Simulation summary

r2SCAN with spin–orbit coupling + Boltzmann transport with a constant mean free path gives Nb2C (P-3m1) (r2SCAN structure) (remark: the same calculation in r2SCAN missed its lab check; the lattice has imaginary phonons at 295 K in one or more functionals) an ordinary low-field Hall coefficient R_H for B ∥ a at 295 K (negative for electrons) of -20.4 ×10⁻¹⁰ m³/C, a low-field ordinary Hall coefficient R_H at 295 K for B ∥ c of -17.9 ×10⁻¹⁰ m³/C and an orientation-averaged normal Hall coefficient at 295 K (low field, negative for n-type conduction) of -19.6 ×10⁻¹⁰ m³/C.